- 4H-SiC (P6$_3$mc), Pd$_\text{Si}$, at the h site of Si, total magnetic moment 2 μ_B for q = 0 and 3 μ_B for q = -1: r²SCAN (remark: such barriers missed their lab check, and real ones can be far lower) electron capture barrier E$_b$ (classical, CCD, initial charge state q = 0) 1.05 eV, non-radiative electron-capture barrier by Marcus theory, starting from charge state 0 1.27 eV, Marcus barrier for hole capture in charge state -1 0.92 eV
- beta-Si3N4 (P63/m), interstitial O, net spin 0 μB at charge 0 and 1 μB at charge -1: HSE (remark: a lower electronic state was found; one charge is never the lowest (negative U); such barriers missed their lab check, and real ones can be far lower) E$_b$,p (classical, CC diagram, q = -1 before capture) 0.01 eV